First-principles data

Task: estimate the a mean-field microkinetic model on optB88-vdW//rev-vdW-DF2 (worse than guessing on published processes) result for the Mo((CH3)3CN)2Cl2/purge/O2/purge sequence for thermal ALD of Mo on Mo(110) (doses: 10 Pa for 2 s then 100 Pa for 10 s, with 5 s purges) (remark: this model missed its lab check; the model has no sink for the precursor's carbon, so any that stays limits growth; saturation is unsure, as dense layers rebuild the surface; no growth of Mo, with solid C favoured; that may be false, as this functional puts deposition too far uphill).
Answer: net Mo GPC at 100 °C 0.00 atoms/nm² and net Mo GPC at 200 °C 0.00 atoms/nm²